First-principles data

We ran LDA on half-Heusler CoMnTe (+3% uniaxial strain parallel to [111]) and found that its density of states within about 0.2 eV of the Fermi energy is 0.478 states/eV per atom, its average Fermi velocity is 3.991 10⁵ m/s, its spin polarisation near the Fermi level is 99.95 % and its maximum local spin moment is 3.351 μB. When MnIrCoGe in F-43m (at 3 GPa) is calculated with r2SCAN, the net magnetic moment μ is 1.25 μB per atom. When BeSrSbH in P3m1 (+3% uniaxial strain parallel to [0001]) is calculated with PET-MAD-S 1.6 (machine-learned potential) (remark: without LO-TO splitting), the ω_max(Γ) is 1470 cm^-1. We ran rVV10 on 1T-PtS2 (shear strain of +1.12% between the [1-100] and [0001] directions) and found that its lowest optical-branch frequency at the BZ center (negative for an imaginary mode) is 274.4 cm^-1. When MgZnO2 in P3m1 (+3% uniaxial strain along [0001]) is calculated with MACE-MPA-0 (machine-learned potential), the strain energy is 4.374 meV per atom and the uniaxial normal stress (compression negative) is 3.962 GPa. We ran HSE06 on Au2PdBa in R-3m and found that its computed bandgap energy is 0.00 eV. When ZnN in F-43m is calculated with BEEF-vdW, the density of states within about 0.2 eV of the Fermi energy is 0.846 states/eV per atom and the average Fermi velocity is 4.182 10⁵ m/s. As measured, HfB2 (P6/mmm) has a formation enthalpy of -336.6 kJ/mol, or -1.163 eV/atom (hexagonal, 298 K). When hexagonal HfB2 is calculated with MS2 (remark: doubtful: it includes the strain energy of another functional's geometry), the ΔEf is -1.02 eV per atom. We ran r2SCAN on Mg2BeHgZn2Te6 in C2 and found that its a-axis lattice constant is 6.220 Å, its b-axis lattice constant is 18.68 Å, its unit-cell parameter c is 6.227 Å, its volumetric mass density is 5.299 g/cc, its mean nearest-neighbour distance is 2.619 Å and its conventional-cell β is 90.10 degrees. When Cu2SiO3 in Cmc2_1 is calculated with HSE06, the computed bandgap energy is 2.94 eV. We ran rVV10 on Mo2Ti2S5Te3 in P3m1 (+0.75% uniaxial strain parallel to [1-100]) (remark: without LO-TO splitting) and found that its ω_max(Γ) is 404 cm^-1. When ZnAu3Sc2 in P-3m1 is calculated with PBEsol, the ΔEf is -0.70 eV per atom. When Na2YAgI2Br4 in P1 is calculated with PBEsol, the mean electronic dielectric constant ε∞ is 3.812 and the direction-averaged n(0) is 1.952. When PtSrBaGe in R3m is calculated with r2SCAN, the ρph(300 K) in the ab plane is 47.84 micro-ohm cm, the c-axis electron-phonon resistivity at 300 K is 1149 micro-ohm cm, the electron-phonon coupling strength λ is 0.315 and the electronic MFP λe (T = 300 K) is 7.277 nm. When ordered AlP0.75Sb0.25 in Pmm2 is calculated with r2SCAN, the Γ-point frequency of the computational cell's topmost phonon branch is 434.1 cm^-1. When ScHf3Zr2 in P-62m is calculated with optB88-vdW, the density of states within about 0.2 eV of the Fermi energy is 0.694 states/eV per atom.